Computed values

Within r2SCAN+rVV10, an O atom (in C8H19N2OW; bonded to H and W, and to Hf of the surface) of the adsorbed product of the step O-W(NtBu)2(NMe2)* + H2O → O-W(NtBu)2(OH)* + HNMe2 (earlier: W(NtBu)2(NMe2)2 binds at O-H and loses NMe2 as HNMe2) on surface-hydroxylated m-HfO2(-111) (2.3 OH_t and 2.3 OH_br per nm²) (coverage 0.76 × 10¹⁴ cm⁻²) (remark: the product may have lower forms) is found to have a d(O–H) of 0.96 Å, a d(O–W) of 2.00 Å, an O–Hf bond length to the surface of 2.29 Å and a vertical offset Δz from the highest non-H atom of the pre-adsorption surface of 0.3 Å. A surface O atom (bonded to H and Zn; accepting an H bond from N; 0.7 Å above the adsorbate-free surface's top heavy atom) beside the adsorbed product of the step OH* + N2H4 → NHNH2* + H2O on hydroxylated wurtzite ZnO(0001), with 5.6 bridging OH per nm² (coverage 0.92 per nm²) was studied in r2SCAN+rVV10 (remark: the slab has an unscreened polarization field; the product may have lower forms), where its d(O–H) equals 0.96 Å, its d(O–Zn) equals 1.92 Å and its H-to-acceptor distance in the hydrogen bond received from nitrogen equals 1.81 Å.